First-principles data

| Formula | System | Method | Remark | Result |
|---|---|---|---|---|
| Mo(110) with adsorbed AlCl | - | RPBE//rev-vdW-DF2 | the same calculation in rev-vdW-DF2 missed its lab check; some starts fell apart, so it may be short-lived | adsorption energy E_ads (negative = bound) -2.40 eV; E_f [reference phases: Al(s), HCl(g), H2(g)] -2.06 eV |
| HfCp2Cl2 adsorbed on Si(100)-(2×1), with one H on each dimer atom | coverage 0.85 per nm², intact | rev-vdW-DF2//r2SCAN+rVV10 | not checked against measurements | adsorption energy (negative if bound) -0.54 eV |
| cyclo[CH2CH2CH2CH2CH2] on the Si termination of tetragonal MoSi2(112) | - | rev-vdW-DF2 | this method missed its lab check | adsorption energy E_ads (negative = bound) -0.43 eV; formation energy ΔEf with respect to gaseous CH4 and H2 3.03 eV |
| BCl3 on freestanding 1L-WS2 | coverage 0.72 per nm², intact | r2SCAN+rVV10 | not checked against measurements | adsorption energy (negative if bound) -0.36 eV |